Simulation summary

HSE06-D3(BJ)//r2SCAN+rVV10 run on alpha-Al2O3(0001) bearing 5.1 terminal OH/nm² and 5.1 bridging OH/nm², etch step *Al + *OH + HBr(g) → *Al-Br + H2O(g) (HBr turning OH into H2O), 1.37 nm² cell (remark: other bonds change too) finished: theoretical electronic band gap of the thin slab model at the end of the step, including surface states, with any evolved gas removed = 5.90 eV, slab HOMO energy vs. vacuum after reaction, with any gas-phase product removed = -7.67 eV, position of the slab's lowest empty electronic level after the step and loss of any gaseous product (vacuum level set to zero) = -1.77 eV
ωB97M-V/C-PCM//B3LYP-D4 run on the aqueous cleavage of the Ge-Ge bond of GeH2(OH)-GeH3 (a cluster model of germanium) by water (helped by NH3), 3 further explicit waters, etchant at 1 mol/L, associative path (remark: this method missed its lab check; the change with temperature is unreliable; ωB97M-V's barriers for Ge and SiGe are far above those from measured etch rates) finished: log₁₀(k_TST/s⁻¹) per bond (80 °C, [etchant] = 1 M) = -5.7
DFT-r2SCAN run on cubic scandia, N–N defect pair (N(O)–N(O)), charge +2, C2 symmetry, local vibrational mode: the only one, mainly a stretch of N-N (remark: its lab check passed, but had no case like this) finished: change in harmonic vibrational wavenumber upon ¹⁵N labeling of both ¹⁴N atoms in the defect = -49.4 1/cm
harmonic transition-state theory on RPBE//rev-vdW-DF2 run on NH3* dissociation to NH2* + H* on CH2CHCH2/Ru(0001) with 2.9 CH2CHCH2 species/nm², 1.02 nm² cell (remark: any barrier to entering the layer is left out) finished: log10 of the reactive uptake coefficient at 300 °C, excluding site blocking by the layer = -11.2